{"compound": "ordered GeS0.25Te0.25Se0.5", "space_group": "Pm", "method": "rVV10", "average distance from Se to its 3 nearest neighbors [angstrom]": 2.634, "average distance from Te to its 3 nearest neighbors [angstrom]": 2.808}
{"compound": "W3NbSe2S6", "space_group": "Pm", "method": "r2SCAN+D3(BJ)", "average distance from Se to its 3 nearest neighbors [angstrom]": 2.628, "average distance from S to its 3 nearest neighbors [angstrom]": 2.431}
{"compound": "Sn2S3Se", "space_group": "Pm", "method": "PBE+D3(BJ)", "average distance from Se to its 3 nearest neighbors [angstrom]": 2.698}
{"compound": "ordered Hf0.75Zr0.25Se0.75S0.25Te", "space_group": "Cm", "method": "PBE+D3(BJ)", "average distance from Se to its 3 nearest neighbors [angstrom]": 2.671, "average distance from S to its 3 nearest neighbors [angstrom]": 2.539}
{"compound": "ordered W0.5Mo0.5Se0.25S0.25Te1.5", "space_group": "Pm", "method": "rev-vdW-DF2", "average distance from Se to its 3 nearest neighbors [angstrom]": 2.551, "average distance from S to its 3 nearest neighbors [angstrom]": 2.436}
{"compound": "Sb2SeTe2", "space_group": "P21/m", "method": "PBE", "average distance from Se to its 3 nearest neighbors [angstrom]": 2.831}
{"compound": "In6Te2SeS3", "space_group": "Cm", "method": "PBE+D3(BJ)", "average distance from Se to its 3 nearest neighbors [angstrom]": 2.635, "average distance from Te to its 3 nearest neighbors [angstrom]": 2.809}
{"compound": "ordered Sn0.5Ge0.5Se0.5S0.25Te0.25", "space_group": "Pm", "method": "rev-vdW-DF2", "average distance from Se to its 3 nearest neighbors [angstrom]": 2.715, "average distance from S to its 3 nearest neighbors [angstrom]": 2.580}
{"compound": "HgZnSnSe3S", "space_group": "P1", "method": "PBEsol", "average distance from Se to its 3 nearest neighbors [angstrom]": 2.553}
{"compound": "Ge4S2TeSe", "space_group": "Cm", "method": "rev-vdW-DF2", "average distance from Se to its 3 nearest neighbors [angstrom]": 2.604, "average distance from Te to its 3 nearest neighbors [angstrom]": 2.768}
{"compound": "Pt2HfSe2S3Te", "space_group": "Cm", "method": "r2SCAN+D3(BJ)", "average distance from Se to its 3 nearest neighbors [angstrom]": 2.543, "average distance from S to its 3 nearest neighbors [angstrom]": 2.443}
{"compound": "ordered Sb2Se0.5S1.5Te", "space_group": "Pm", "method": "PBE+D3(BJ)", "average distance from Se to its 3 nearest neighbors [angstrom]": 2.817, "average distance from S to its 3 nearest neighbors [angstrom]": 2.693}
{"compound": "Ta3HfSe5O3", "space_group": "Pmm2", "method": "PBEsol", "average distance from Se to its 3 nearest neighbors [angstrom]": 2.572}
{"compound": "PbCd5Se5Te", "space_group": "Cm", "method": "PBEsol", "average distance from Se to its 3 nearest neighbors [angstrom]": 2.663}
{"compound": "ordered BiSbS0.5Se2.5", "space_group": "Pm", "method": "PBE+D3(BJ)", "average distance from Se to its 3 nearest neighbors [angstrom]": 2.903}
{"compound": "Sb2SeSTe", "space_group": "P2/m", "method": "PBE+D3(BJ)", "average distance from Se to its 3 nearest neighbors [angstrom]": 2.812, "average distance from S to its 3 nearest neighbors [angstrom]": 2.691}
{"compound": "ordered MoS0.75Se1.25", "space_group": "Pm", "method": "rev-vdW-DF2", "average distance from Se to its 3 nearest neighbors [angstrom]": 2.536}
{"compound": "Bi4Se5S", "space_group": "Pm", "method": "PBE+D3(BJ)", "average distance from Se to its 3 nearest neighbors [angstrom]": 2.940, "average distance from S to its 3 nearest neighbors [angstrom]": 2.750}
{"compound": "ordered WReS2Te1.5Se0.5", "space_group": "Pm", "method": "PBE+D3(BJ)", "average distance from Se to its 3 nearest neighbors [angstrom]": 2.535, "average distance from Te to its 3 nearest neighbors [angstrom]": 2.741}
{"compound": "AlGaSe3", "space_group": "Cm", "method": "PBEsol", "average distance from Se to its 3 nearest neighbors [angstrom]": 2.505}
{"compound": "ordered Hf0.75Zr0.25Se0.5S0.5Te", "space_group": "Cm", "method": "PBE+D3(BJ)", "average distance from Se to its 3 nearest neighbors [angstrom]": 2.672, "average distance from S to its 3 nearest neighbors [angstrom]": 2.540}
{"compound": "MoSnSe4", "space_group": "P21/m", "method": "PBE+D3(BJ)", "average distance from Se to its 3 nearest neighbors [angstrom]": 2.640}
{"compound": "ordered W0.5Mo0.5S0.5Te0.5Se", "space_group": "Pm", "method": "PBE+D3(BJ)", "average distance from Se to its 3 nearest neighbors [angstrom]": 2.536, "average distance from Te to its 3 nearest neighbors [angstrom]": 2.711}
{"compound": "SnNbSe4", "space_group": "P2/m", "method": "PBE+D3(BJ)", "average distance from Se to its 3 nearest neighbors [angstrom]": 2.682}